According to RPBE ΔSCF on r2SCAN+rVV10 geometries, a surface Ru atom (bonded to 9 Ru, and to C of the adsorbate; level with the adsorbate-free surface's top heavy atom; one of 2 alike) beside intact adsorbed CoCp2 on bare Ru(0001) (coverage 0.99 per nm²) (remark: its lab check passed, but had no case like this; may be in another magnetic state) has a binding energy of the Ru 3d5/2 photoemission line (zero at the Fermi level, calibrated using one measured line) of 279.55 eV and a ΔEB(Ru 3d5/2) relative to the substrate line of -0.44 eV.